{"compound": "Nb4C3Al MAX phase", "method": "DFT (PBEsol)", "electronic DOS in a window of about ±0.4 eV centered on the Fermi energy [states/eV per atom]": 0.286}
{"compound": "ordered Hf0.125Ti0.875Si0.875Ge0.125", "space_group": "Pm, #6", "method": "MS2", "electronic DOS in a window of about ±0.4 eV centered on the Fermi energy [states/eV per atom]": 0.367}
{"compound": "TaNb5P6", "space_group": "P-6, #174", "method": "DFT (LDA)", "remark": "doubtful", "electronic DOS in a window of about ±0.4 eV centered on the Fermi energy [states/eV per atom]": 0.427}
{"compound": "simple cubic Bi", "space_group": "Pm-3m", "method": "DFT (r2SCAN)", "electronic DOS in a window of about ±0.4 eV centered on the Fermi energy [states/eV per atom]": 0.607}